## TiAgGe₂ (space group No. 129), cell parameters taken from HfAgGe₂
WC results
D(E) averaged from about 0.2 eV below to about 0.2 eV above E_F: 0.561 states/eV per atom

## FeIr₃ (space group No. 139)
HSE03 results
D(E) averaged from about 0.2 eV below to about 0.2 eV above E_F: 0.489 states/eV per atom
spin polarisation of the electronic states near the Fermi level: -1.65 %
maximum local spin moment: 3.564 μ_B

## HfZrTaO₆ (space group No. 107)
PBEsol results
D(E) averaged from about 0.2 eV below to about 0.2 eV above E_F: 0.516 states/eV per atom

## HfTiAg (space group No. 123)
vdW-DF results
D(E) averaged from about 0.2 eV below to about 0.2 eV above E_F: 0.550 states/eV per atom

## LaMnIn₅ (space group No. 123), biaxially strained by +0.5% in the (100) plane
r2SCAN results
D(E) averaged from about 0.2 eV below to about 0.2 eV above E_F: 0.523 states/eV per atom
spin polarisation of the electronic states near the Fermi level: -10.29 %
maximum local spin moment: 3.764 μ_B

## CaHgSn (space group No. 194)
PBEsol results
D(E) averaged from about 0.2 eV below to about 0.2 eV above E_F: 0.350 states/eV per atom

## Ir₃Te₂ (space group No. 155), cell parameters taken from Pt₃Te₂
HSEsol results
D(E) averaged from about 0.2 eV below to about 0.2 eV above E_F: 0.480 states/eV per atom

## Ti2BiAs (space group R-3m), on the lattice of Zr2BiAs
HSE06 results
D(E) averaged from about 0.2 eV below to about 0.2 eV above E_F: 0.541 states/eV per atom
Fermi velocity averaged over the Fermi surface: 3.376 10⁵ m/s
Voigt–Reuss–Hill shear modulus: 23.46 GPa
VRH-averaged elastic modulus E: 60.35 GPa
single-crystal elastic constant C11: 82.94 GPa
single-crystal elastic constant C12: 44.79 GPa

## Ti₃ZrO (space group No. 221)
PBEsol results
D(E) averaged from about 0.2 eV below to about 0.2 eV above E_F: 0.825 states/eV per atom
Voigt–Reuss–Hill shear modulus: 69.46 GPa
VRH-averaged elastic modulus E: 180.5 GPa
single-crystal elastic constant C11: 216.1 GPa
single-crystal elastic constant C12: 116.5 GPa
single-crystal elastic constant C44: 86.83 GPa

## CuPtAgAl (space group F-43m)
r2SCAN results
D(E) averaged from about 0.2 eV below to about 0.2 eV above E_F: 0.306 states/eV per atom
Fermi velocity averaged over the Fermi surface: 11.21 10⁵ m/s

## BaIr₂Cd₅ (space group No. 71), cell parameters taken from BaIr₂In₅
LDA results
D(E) averaged from about 0.2 eV below to about 0.2 eV above E_F: 0.429 states/eV per atom

## Sr₂Co₃Sb₄ (space group No. 115)
WC results
D(E) averaged from about 0.2 eV below to about 0.2 eV above E_F: 0.748 states/eV per atom
spin polarisation of the electronic states near the Fermi level: -10.90 %
maximum local spin moment: 0.856 μ_B

## niobium disulfide (NbS₂) (space group No. 136)
PBEsol results
D(E) averaged from about 0.2 eV below to about 0.2 eV above E_F: 0.500 states/eV per atom

## Mo₂Se (space group No. 164), cell parameters taken from Bi₂Se
r2SCAN results
D(E) averaged from about 0.2 eV below to about 0.2 eV above E_F: 1.166 states/eV per atom

## Ni₂CuS₆ (space group No. 12), cell parameters taken from Ni₂CuSe₆
LDA results
D(E) averaged from about 0.2 eV below to about 0.2 eV above E_F: 0.431 states/eV per atom

## Sc₂O (space group No. 164)
r2SCAN results
D(E) averaged from about 0.2 eV below to about 0.2 eV above E_F: 0.899 states/eV per atom
Fermi velocity averaged over the Fermi surface: 2.714 10⁵ m/s
Voigt–Reuss–Hill shear modulus: 57.21 GPa
VRH-averaged elastic modulus E: 146.7 GPa
single-crystal elastic constant C11: 226.5 GPa
single-crystal elastic constant C12: 42.78 GPa